{"formula": "LaF3(0001) facet", "case": "reaction La* + 3 F* + 2 SiI4(g) → La vacancy + LaFI2(g) + 2 SiFI3(g) at a top La atom (originally bonded to 9 F), 1.33 nm² cell", "xc": "ωB97M-V//r²SCAN+rVV10", "remark": "r2SCAN+rVV10 missed its lab check on which materials etch", "overall reaction energy per removed atom [eV]": 5.41}
{"formula": "ZrF4 in its bulk form", "sg": "C2/c", "case": "etch reaction ZrF4(s) + 3 CH4(g) → ZrF(CH3)3(g) + 3 HF(g)", "xc": "HSE06-D3(BJ)//r²SCAN+rVV10", "remark": "only r2SCAN+rVV10 has a lab check's verdict", "overall reaction energy per removed atom [eV]": 9.35}
{"formula": "alpha-AlF3 (01-12) slab with one surplus AlF3 formula unit on the surface", "case": "reaction Al* + 3 F* + 2 Hhfac(g) → AlF(hfac)2(g) + 2 HF(g) at the added Al atom (originally bonded to 5 F), 1.92 nm² cell", "xc": "HSE06-D3(BJ)//r²SCAN+rVV10", "remark": "r2SCAN+rVV10 missed its lab check on which materials etch", "overall reaction energy per removed atom [eV]": 2.15}
{"formula": "fluorine-passivated α-Al2O3(0001) with 15.3 fluorine atoms per nm²", "case": "reaction Al* + 3 F* + PMe3(g) → Al vacancy + AlF3(PMe3)(g) at a top Al atom (originally bonded to 3 O and 3 F), 1.37 nm² cell", "xc": "ωB97M-V//r²SCAN+rVV10", "remark": "not checked against measurements", "overall reaction energy per removed atom [eV]": 3.14}